First-principles data

Tersoff (force field) gives Ge3Si [C2/m] (+1.5% uniaxial strain along [100]) an average volume per atom of 22.2 Å^3/atom.
rev-vdW-DF2 predicts that Sc2Cs2As2O [I4/mmm, No. 139] has an average volume per atom of 26.2 Å^3/atom.
GGA-PBEsol gives ordered Hf0.2Ti0.8C [R-3m, No. 166] (+3% uniaxial strain along [11-20]) an average volume per atom of 10.6 Å^3/atom.
PET-OMAD-S+D3(BJ) (machine-learned potential) gives C6H10INPbS2 [P-1, No. 2] an average volume per atom of 11.3 Å^3/atom.
MACE-MPA-0 (machine-learned potential) gives LiPdSr2As2 [Amm2, No. 38] an average volume per atom of 23.9 Å^3/atom.
rev-vdW-DF2 predicts that PtZr2Se3Te2S [Cm] has an average volume per atom of 26.1 Å^3/atom.
MACE-MPA-0 (machine-learned potential) gives SnCrCs4Br12 [R-3m, No. 166] an average volume per atom of 38.5 Å^3/atom.
GGA-PBEsol predicts that CdTl2MgF6 [P4/mmm, No. 123] (at 12 GPa) has an average volume per atom of 13.5 Å^3/atom.
GGA-PBEsol predicts that Al5MoTi6 [Cmmm, No. 65] has an average volume per atom of 15.7 Å^3/atom.
HSE03 predicts that Al3In5P4Sb4 [R3m, No. 160] has an average volume per atom of 28.1 Å^3/atom.
BEEF-vdW gives Co3Ni3Ge2Si4 [Pm] an average volume per atom of 12.1 Å^3/atom.
GGA-PBEsol gives Rh3IrCaSr [R3m, No. 160] (+2% biaxial strain in the (11-20) plane) an average volume per atom of 18.4 Å^3/atom.